Au2Al (P21/m)
functional: HSE
formation energy: -0.31 eV per atom
experiment: Au2Al (γ): formation enthalpy -104.7 kJ/mol

SbSBr (P3m1)
functional: r²SCAN+rVV10
formation energy: -0.56 eV per atom

ZnAl2SnO6 (P-3m1)
functional: r²SCAN+D3(BJ)
formation energy: -2.39 eV per atom

TiVC (R-3m)
functional: GGA-PBEsol
formation energy: -0.59 eV per atom

InGa3P3As (Cm)
functional: PBEsol+D3(BJ)
remark: doubtful: it includes the strain energy of another functional's geometry
formation energy: -0.27 eV per atom

BaLuTe2 (P4/mmm)
functional: MACE-MPA-0 (machine-learned potential)
formation energy: -1.26 eV per atom

HfTiAl4 (F-43m)
functional: DFT-LDA
formation energy: -0.40 eV per atom

Sn3MgSSe3 (R3m)
functional: GGA-PBEsol
formation energy: -0.63 eV per atom